cluster of 2 Au atoms on Ir(111) (most stable isomer not lying flat on the surface) was studied in r2SCAN+rVV10, where its shortest Au-Au distance in the cluster equals 2.49 Å, its shortest distance to a surface Ir atom equals 2.68 Å, its net atomic charge summed over the cluster, Bader method equals -0.19 e, its Σm_Hirshfeld over the cluster atoms (spin only) equals 0.0 Bohr magnetons and its cluster–support adhesion energy, E_adh (gas-phase cluster fixed in the adsorbed geometry as reference, positive for binding) equals 3.02 eV.

An In atom (with a share of the trapped electrons; neighbours O at 2.04, 2.18 and 2.19 Å; nearest metal Zn at 2.56 Å; 1.87 Å from the defect) at an O vacancy (charge 0; the missing O was bonded to 2 In and 2 Zn; nearest metals Zn at 1.8 Å, In at 1.9 Å, Zn at 2.2 Å, In at 2.5 Å and In at 2.9 Å) in amorphous multicomponent oxide with In, Ga and Zn cations in a mole ratio of 2:1:2 was studied in LAK on r2SCAN geometries (remark: such values missed their lab check, which had only other elements; a learned potential made the glass; it may ionize in a larger cell), where its C_Q (e²qQ/h) of ¹¹⁵In equals -308 MHz and its η (EFG) equals 0.55.

Within PBEsol ΔSCF on r2SCAN+rVV10 geometries, an O atom (bonded to O, and to Si of the surface; one of 2 alike) of intact adsorbed O3 on clean NiSi(010) slab (Miller indices referred to the Pnma cell with b shortest) (at a coverage of 0.89/nm²) (remark: not checked against measurements; the thin slab distorts; the surface is metastable, as it has a lower form; at best metastable, as a reacted form is lower) is found to have a shift in the oxygen 1s binding energy with respect to oxygen bonded to oxygen in gaseous O3, once the adsorbate-free surface's work function is added of -5.64 eV.

Within PBE0-D3(BJ)//ωB97X-D3(BJ), the gas-phase dissociative electron attachment e⁻ + SnMe3(NH2) → SnMe2(NH2)⁻ + CH3 (remark: not checked against measurements) is found to have a thermodynamic threshold energy at 0 K of 1.24 eV.

Within scalar-relativistic r2SCAN, an isolated neutral Ag–Ag atom pair (lowest state identified, spin-unrestricted SCF) is found to have an expectation value of the S² operator with the atoms 2.4 Å apart of 0.00.

Within DFT (r2SCAN), a Ga atom (bonded to 4 O; 3.00 Å from the defect) at an O vacancy holding one H (charge +1; as H on metal; the missing O was bonded to 2 Ga and 1 Zn; nearest metals Ga at 1.9 Å, Zn at 2.4 Å, Ga at 2.9 Å, Ga at 3.0 Å and In at 3.5 Å) in amorphous form of InGaZnO4 (remark: such values missed their lab check; a learned potential made the glass) is found to have a ⁷¹Ga NMR quadrupolar coupling parameter C_Q of 13.3 MHz and a η (EFG) of 0.42.

Sc on Rh's site in Rh [Fm-3m] was studied in DFT (PBEsol) (remark: this method missed its lab check), where its trace of the relaxation volume tensor equals 3.9 Å³, its slope of the defect formation energy versus biaxial strain in the (111) plane (tensile positive) equals -105 meV/% and its dE_f/dε (uniaxial stress ∥ [100], tensile ε > 0) equals -28 meV/%.

Cl atom loss from gaseous TaOCl2 to form TaOCl was studied in r2SCAN-D4//ωB97X-D3(BJ) (remark: not checked against measurements; a ground state's spin is unsure; lacks the spin-orbit correction), where its bond cleavage energy at 0 K equals 5.45 eV.

Within scalar-relativistic MP2, the Ar–Ga pair (neutral atoms, isolated) (most stable electronic state found, E = 0 for the dissociated atoms) (remark: not checked against measurements) is found to have a potential energy of interaction with the atoms 1.4 Å apart of 19.22 eV, a potential energy of interaction with the atoms 1.5 Å apart of 13.20 eV, a potential energy of interaction with the atoms 1.6 Å apart of 9.159 eV, a potential energy of interaction with the atoms 1.8 Å apart of 4.565 eV, a potential energy of interaction with the atoms 2 Å apart of 2.356 eV and a potential energy of interaction with the atoms 2.2 Å apart of 1.227 eV.

Within HSE06-D3(BJ)//r2SCAN+rVV10, the reaction O-H* + Hf(NMe2)4 → O-Hf(NMe2)3* + HNMe2 (Hf(NMe2)4 = tetrakis(dimethylamido)hafnium) at a full inhibitor layer of trimethoxy(propyl)silane (bound by Si(nPr)(OMe)3 + H* → SiC5H13O2* + CH4O; 2.0 per nm²), less one molecule per cell, on amorphous TiO2 surface with an OH density of 4.1 nm⁻² (in-plane cell area 1.46 nm²) (remark: not checked against measurements; from a constrained structure, not a true saddle; one patch of a glass that a learned potential made) is found to have a ΔETS (vs. separated reactants) of -0.96 eV, a surface reaction barrier starting from the adsorbed state of 0.13 eV and a transition-state destabilization by the inhibitor (positive if raised), inhibited minus uninhibited surface at their respective best sites of 1.36 eV.

The vacancy–aluminum complex (V_{Ga}–Al_{Ga}) in wurtzite gallium nitride [P63mc] (charge 0, spin 3/2, about Cs symmetry, nucleus: Ga with 4 N at 1.92 to 1.96 Å, 1.92 Å from the atom with the most spin, mean of 2 alike, the higher in isotropic coupling's size of 2 such) was studied in DD-PBE0 on HSE06 geometries, where its e²qQ/h for ⁶⁹Ga equals 8.23 MHz and its ∫(ρ↑ − ρ↓) dV over the atom's Voronoi cell equals -0.004 electrons.

a shorted capacitor of tetragonal (P4mm) KNbO3 (001) between SrO-ended SrRuO3(001) electrodes (17 cation planes thick, ending in NbO2, cubic perovskite SrRuO3 strained to fit the film, abrupt single-domain model) was studied in r2SCAN+rVV10 (remark: this method missed its lab check; carriers spilled into the film in r2SCAN+rVV10, so barriers and fields reflect a pinned band edge, not the interface; includes any change in the interface's bonding), where its change in electron Schottky barrier height on polarization reversal (P away from minus toward the electrode) equals 0.64 eV, its ferroelectric modulation of the electron barrier height after scaling to a thick film (polarisation away from minus towards the electrode) equals 0.93 eV and its effective screening length of the electrodes equals 0.109 Å.